DFT results

Formula & Case & Functional & Remark & Stable charge state across the In$_{0.5}$Ga$_{0.5}$As band gap [e] \\
\hline
As dangling bond (one As, one Ga, one In back-bond) with Se replacing the As, near the Al$_2$O$_3$/As-terminated In$_{0.5}$Ga$_{0.5}$As(001) interface & bottom As-terminated (001) In$_{0.5}$Ga$_{0.5}$As/Al$_2$O$_3$ interface #2, site 1.3 Å into In$_{0.5}$Ga$_{0.5}$As & DFT-HSE06 & one site in one model; shallow levels aren't counted & 0.00 \\